Computed values

Task: estimate the r2SCAN+rVV10 result for a 5-atom Cu cluster on bare bixbyite In2O3(111) (most stable structure that is 3D or stands on the surface).
Answer: minimum Cu-Cu interatomic distance in the cluster 2.32 Å, minimum distance to surface O atoms 1.87 Å, cluster charge by Bader (QTAIM) partitioning 0.99 e, net Hirshfeld spin moment of the cluster 0.0 μ_B and adhesion energy from a single-point free-cluster reference at the supported geometry (positive if bound) 6.25 eV

Q: What does r2SCAN give for C at the Mo(110)/bcc Ta(110) coincidence interface (A = 0.63 nm² per solute, coincidence lattice of 9:8 surface meshes, azimuthal rotation 19.5°, Ta strained by 1.1% and 1.1%) (remark: this method missed its lab check; an idealized interface, with no sites tried inside the Ta; an atom of the conductor has entered the other material)?
A: The Rice-Wang change in work of separation per solute atom, solute on the Mo fracture surface (negative if embrittling) is -0.36 eV and the change in ideal work of separation per area, solute remaining on the Mo surface is -0.09 J/m².

Task: estimate the r2SCAN+rVV10 result for a Cl atom (in Cl3Ti; bonded to Ti, and to Ru of the surface; one of 2 alike) of the adsorbed product of the step TiCl4 → TiCl3* + Cl* on bare Ru(0001) (coverage 0.99 per nm²) (remark: the product may have lower forms).
Answer: length of the Cl–Ti bond 2.34 Å, distance from adsorbate Cl to the bonded surface Ru atom 2.64 Å and vertical position with respect to the top non-H surface atom prior to adsorption 2.6 Å

Task: estimate the PBEsol on r2SCAN+rVV10 geometries result for a polar o-phase (Pca21) ZrO₂ (010) film with 3 layers of metal ions and vacuum on both sides (polar axis ∥ c, adsorbate-free) (remark: not checked against measurements).
Answer: energy of the parent bulk crystal relative to the bulk monoclinic (P21/c) phase 52.3 meV per cation

Task: estimate the PBEsol Born charges result for the cell's unreacted Si-H bonds (14, held in place) around the step Cl* + H* → HCl(g) (with one atom from each of two neighbouring top atoms that aren't dimerised (GeH-Cl and GeH-H); each site atom also has an outer H) on Si(001)-(2×1) slab with the remaining surface sites passivated by hydrogen (cell covering 2.4 square nanometres) (remark: not checked against measurements; the product may have lower forms; rough, from few k-points).
Answer: sum of the infrared intensities of their stretching vibrations after the step, for light polarized along the surface normal 185 km/mol

Task: estimate the rev-vdW-DF2//r2SCAN+rVV10 result for the reaction O-H* + O-Hf(NMe2)3* → (O)2Hf(NMe2)2* + HNMe2 (later ligand exchange; following O-H* + Hf(NMe2)4 → O-Hf(NMe2)3* + HNMe2; the grafted Hf is bonded to one O and one OH of the surface) on OH-covered a-Ta₂O₅ with 4.7 OH nm⁻² (cell cross-section 1.27 nm² parallel to the surface) (remark: not checked against measurements; one patch of a glass that a learned potential made).
Answer: E_des of the gaseous product 1.62 eV

Q: What does r2SCAN on r2SCAN+rVV10 geometries give for intact adsorbed AlMe2(OiPr) on Mo(110), with half a layer of O in threefold hollows (2×1) (coverage 0.89 per nm²) (remark: at best metastable, as a reacted form is lower)?
A: The surface work function in the presence of the adsorbate is 4.53 eV.

Task: estimate the transition-state theory on HSE06-D3(BJ)//r2SCAN+rVV10 result for the reaction O-ZnEt* + H2O → O-Zn(OH)* + C2H6 (co-reactant's ligand exchange; following O-H* + ZnEt2 → O-ZnEt* + C2H6; the grafted Zn is bonded to one O and one OH of the surface) on hydroxylated ZnO (wurtzite) (0001), 5.6 bridging OH/nm^2 (cell cross-section 1.08 nm² parallel to the surface) (remark: r2SCAN+rVV10 missed its lab check on barriers; the barrier may be largely the molecule's release from another site; the polar slab has an unscreened field).
Answer: log10 of the rate constant in s⁻¹ from the adsorbed state at 400 °C 4.9

Task: estimate the LAK on r2SCAN geometries result for an In atom (bonded to 5 O; 3.48 Å from the defect) at interstitial H (charge -1; as H on metal; nearest metals Zn at 1.6 Å, Zn at 1.7 Å, Ga at 2.5 Å, Ga at 2.8 Å and In at 3.5 Å) in amorphous InGaZnO4 (remark: such values missed their lab check, which had only other elements; a learned potential made the glass; usually not the lowest form at this charge; includes a lasting rearrangement of the glass).
Answer: nuclear quadrupole interaction constant C_Q(¹¹⁵In) 318 MHz

Task: estimate the transition-state theory on r2SCAN+rVV10 result for MoO2Cl2 adsorbed on a full inhibitor layer of (dimethylamino)trimethylsilane (bound by SiMe3(NMe2) + H* → SiC3H9* + C2H7N; 3.4 per nm²) on amorphous TiO2 with 4.1 OH per nm² (1.46 nm² cell, gas at 10 Pa) (remark: not checked against measurements; one patch of a glass that a learned potential made; with estimated vibrations).
Answer: log10 of the fractional coverage of physisorbed or chemisorbed intact molecules in equilibrium with the gas at 400 °C, not counting reactions -9.9

Q: What does PBEsol on r2SCAN geometries give for slip by 1/6[11-2] on (111) in Pb in Fm-3m (remark: not checked against measurements)?
A: The unstable SFE with out-of-plane relaxation only is 48.6 mJ/m² and the generalized stacking fault energy (GSFE) at the end of the slip path, relaxed only normal to the fault plane is 36.3 mJ/m².

Q: What does scalar-relativistic PBE0 give for the isolated neutral Li–C diatomic system (lowest electronic state found, head-on collision, vs. center-of-mass energy) (remark: not checked against measurements)?
A: The r_min at 1 eV is 1.268 Å, the r_min at 3 eV is 1.171 Å, the r_min at 10 eV is 0.917 Å, the r_min at 30 eV is 0.639 Å, the r_min at 100 eV is 0.4191 Å and the r_min at 300 eV is 0.2662 Å.

Task: estimate the transition-state theory on r2SCAN+rVV10 result for the reaction O-H* + AlMe2(OiPr) → O-AlMe2* + iPrOH (AlMe2(OiPr) = isopropoxodimethylaluminium) on amorphous Al₂O₃ film surface with an areal OH density of 7.2/nm² (1.11 nm² supercell, gas pressure 10 Pa) (remark: this method missed its lab check on sticking probabilities; an unconfirmed saddle; one patch of a glass that a learned potential made; the slab has a lower form; with estimated vibrations).
Answer: log10 of the reaction probability at 250 °C 0.0

Task: estimate the HSE06 on r2SCAN geometries result for an O atom (neighbours In at 2.12 Å (which has 4 O), In at 2.21 Å (6 O), In at 2.26 Å (5 O), In at 2.27 Å (6 O); 2.7 Å from the defect) at an O vacancy holding one H (charge 0; as H on metal; the missing O was bonded to 3 In; nearest metals In at 2.0 Å, In at 2.1 Å, In at 2.1 Å, Ga at 3.5 Å and In at 3.8 Å) in non-crystalline In–Ga–Zn oxide with [In]:[Ga]:[Zn] = 3:1:1 (remark: a learned potential made the glass; it may ionize in a larger cell; this form is never the stable one in HSE06).
Answer: s-like net spin within the atom's PAW radius 0.007 electrons and p contribution to the atom's net spin in its projector augmented-wave (PAW) sphere 0.050 electrons

Q: What does r2SCAN+rVV10 give for antipolar Pbca ZrO₂ with a cation-site Si fraction of 6.25% and an uncompensated O-site vacancy fraction of 1.56% (stress-free, Zr₃₀Si₂O₆₃ SQS supercell, one configuration)?
A: The unit-cell volume per cation site is 33.47 Å^3.

Q: What does r2SCAN give for the substitutional Ru-S pair (both on Cu sites) in Cu in Fm3̄m (3.80 Å pair in a 108-site cell, parent sites 3.57 Å apart, 4 host atoms common to both first shells) (remark: this method missed its lab check on indium's pairs in Cu and Ag)?
A: The Eb (positive if bound) is -0.083 eV.

Q: What does transition-state theory on ωB97M-V//r2SCAN+rVV10 give for the reaction Si(nPr)(OMe)3 → Si(nPr)(OMe)2* + OMe* (with further changes of bonds; Si(nPr)(OMe)3 = trimethoxy(propyl)silane) on amorphous HfO2 with 6.7 OH per nm² (1.19 nm² cell, gas at 10 Pa) (remark: r2SCAN+rVV10 missed its lab check on sticking probabilities; a lower path may exist; one patch of a glass that a learned potential made; with estimated vibrations)?
A: The log10 of the first-order rate constant for reaction of the adsorbed species, in s⁻¹, at 250 °C is 1.7.

Task: estimate the TASK on r2SCAN geometries result for Si3Ge (P-4m2) with P on 2.08% of the Ge sites (2.5×10²⁰ cm⁻³) (ordered alloy, periodic array of neutral dopants, at the undoped r2SCAN lattice, no spin-orbit coupling) (remark: the same calculation in HSE06 missed its lab check; the sampled k-points may miss some valleys).
Answer: Fermi energy measured from the top of the valence band 1.020 eV, conduction-electron optical mass m_opt 0.451 m_e and ħω_p 0.876 eV

Task: estimate the RPBE//rev-vdW-DF2 result for an adlayer of MoCp on Mo/N-terminated β-Mo2N(001) (1.08 nm² of surface per periodic cell) (remark: not checked against measurements).
Answer: ΔEf per adsorbate at 0.9 nm^-2 vs. Mo(s), CH₄(g), H₂(g), mean 6.38 eV, ΔEf per adsorbate at 2.8 nm^-2 vs. Mo(s), CH₄(g), H₂(g), mean 6.51 eV, ΔEf per adsorbate at 3.7 nm^-2 vs. Mo(s), CH₄(g), H₂(g), mean 6.84 eV and ΔEf per adsorbate at 4.6 nm^-2 vs. Mo(s), CH₄(g), H₂(g), mean 7.31 eV

Q: What does rev-vdW-DF2 give for the band of the wag of CH2 bonded to C and N (mixed with the umbrella of CH3 bonded to C; 2 modes per cell) at the reacting site before the step O-H* + O-Hf(NEtMe)3* → (O)2Hf(NEtMe)2* + HNEtMe (earlier: Hf(NEtMe)4 binds at O-H and loses NEtMe as HNEtMe) on amorphous SiO2 with 4.1 OH per nm² (1.5 nm² cell) (remark: such values missed their lab check in r2SCAN+rVV10; one small patch, and a learned potential made the glass)?
A: The intensity-weighted average harmonic wavenumber is 1335 1/cm.

Task: estimate the r2SCAN result for a freestanding 3.08 nm thick membrane with (101̄0) surface orientation, made of MoP in P6̄m2 (22-atomic-layer film with inequivalent surfaces, P termination on top, at 300 K, current parallel to [0001], atomic-sphere projection).
Answer: fraction of the ballistic conductance carried by layer 19 from the top (P) 0.5 %, fraction of the ballistic conductance carried by layer 20 from the top (Mo) 5.0 %, fraction of the ballistic conductance carried by layer 21 from the top (P) 0.6 % and fraction of the ballistic conductance carried by layer 22 from the top (Mo) 10.9 %

Q: What does PBEsol (partly with r2SCAN force constants) + T-matrix and Boltzmann transport give for the point defect Hᵢ in wurtzite BeO (charge state -1, free-carrier scattering neglected, defect concentration 1 × 10²⁰ cm⁻³, directionally averaged) (remark: the same calculation in r2SCAN missed its lab check on dopants that give free carriers; the defect's scattering is probably a little low)?
A: The relative lowering of the 300 K lattice thermal conductivity is 44 % and the excess thermal resistivity at 300 K is 2.1 m K/kW.

Task: estimate the r2SCAN (VASP) result for Si substituting for Ga at the (110) antiphase boundary in GaP in F4̄3m (after in-plane rigid-body translation from the ideal structure, charge state +1, relative to the same site in the bulk) (remark: not checked against measurements; the reference site may not be converged).
Answer: site energy ΔE with a coordination shell of 3 P and 1 Ga, 0.9 Å from the central plane of the planar defect -0.136 eV, site energy at 2.9 Å from the fault center with 4 P neighbors 0.118 eV, site energy at 4.9 Å from the fault center with 4 P neighbors -0.035 eV and site energy at 6.8 Å from the fault center with 4 P neighbors 0.056 eV

Q: What does r2SCAN give for diffusion of interstitial aluminum in CoSi₂ in Fm3̄m?
A: The Bader charge on Al in the most stable configuration is 2.38 e, the μ(Al) in the lowest-energy state is 0.0 μ_B, the ΔV_rel (ground state) is 9.0 Å^3, the shortest Al-Si distance in the lowest-energy state is 2.47 Å and the shortest Al-Co distance in the lowest-energy state is 2.58 Å.

Task: estimate the B2GP-PLYP-D3(BJ)//ωB97X-D3(BJ) result for the BF(NH₂) + NH₂ dissociation channel of the isolated BF(NH₂)₂ molecule (remark: not checked against measurements).
Answer: D_0 5.50 eV

Q: What does CCSD(T)//ωB97X-D3(BJ) give for the bimolecular gas-phase abstraction step H + BCl₃ → BCl₂ + HCl?
A: The heat of reaction ΔH at 298 K is 61.5 kJ mol⁻¹.

Task: estimate the r2SCAN+rVV10//rev-vdW-DF2 result for chd adsorbed on Si-terminated C54-TiSi2(111) (chd: 1,3-cyclohexadiene) (remark: the same calculation in rev-vdW-DF2 missed its lab check).
Answer: adsorption energy, with more negative values meaning stronger binding -0.91 eV and energy of formation from CH₄(g) and H₂(g) 6.48 eV

Task: estimate the transition-state theory on r2SCAN+rVV10 result for the reaction N-H* + Ru(dmpd)2 → N-Ru(dmpd)* + Hdmpd (Ru(dmpd)2 = bis(2,4-dimethylpentadienyl)ruthenium) at a full inhibitor layer of acetylacetone (enol) (bound by Hacac + NH2* → C5H7O2* + NH3; 3.4 per nm²), less one molecule per cell, on NH₂/NH-terminated amorphous Si₃N₄ (4.3 NH₂/nm², 4.3 NH/nm²) (1.16 nm² supercell, gas pressure 10 Pa) (remark: not checked against measurements; a higher saddle may lie on the way; its edge-sharing tetrahedra may be unusually reactive; one patch of a glass that a learned potential made; the slab has a lower form; with estimated vibrations).
Answer: log10 of net reaction events per site per second at 150 °C, disregarding competing reactions -24.6, log10 of net reaction events per site per second at 250 °C, disregarding competing reactions -20.1 and log10 of net reaction events per site per second at 350 °C, disregarding competing reactions -17.0

Q: What does optB86b-vdW on r2SCAN geometries give for Co migration by the vacancy mechanism in NiAl in Pm-3m (on Al's site, paired with a vacancy of Al)?
A: The magnetic moment of Co at the transition state is 0.0 μ_B.

Task: estimate the r2SCAN result for an O atom (bonded to 4 In; 2.86 Å from the defect) at an O vacancy holding two H (charge +2; as one H on metal and a hydroxyl; the missing O was bonded to 2 In and 2 Ga; nearest metals Ga at 2.0 Å, In at 2.2 Å, Ga at 2.2 Å, In at 2.7 Å and Ga at 3.4 Å) in amorphous In-Ga mixed oxide with a molar In-to-Ga ratio of 3:1 (remark: not checked against measurements; a learned potential made the glass; without the cell's charged background, about 0.2 eV higher per unit of positive charge; with the core hole its sign may differ).
Answer: initial-state ΔBE(O 1s) vs. the O mean in the defect-free film -0.14 eV and initial-state O 1s core-level binding energy shift relative to the same atom in the defect-free structure 0.09 eV

Q: What does scalar-relativistic ωB97M-V give for an isolated pair of neutral Cu and Br atoms (lowest electronic state found, spin-unrestricted) (remark: unlike r2SCAN's)?
A: The number of spin-up minus spin-down electrons with the atoms 0.5 Å apart is 0.00.

Task: estimate the LAK on r2SCAN geometries result for an O atom (bonded to 1 In and 3 Zn; 3.80 Å from the defect) at an O vacancy holding two H (charge 0; as two H on metals; the missing O was bonded to 3 In; nearest metals In at 2.0 Å, In at 2.3 Å, In at 2.8 Å, Zn at 3.5 Å and Zn at 3.6 Å) in amorphous In-Zn oxide (In:Zn = 1:5) (remark: such values missed their lab check; a learned potential made the glass).
Answer: ¹⁷O quadrupolar coupling constant C_Q -2.11 MHz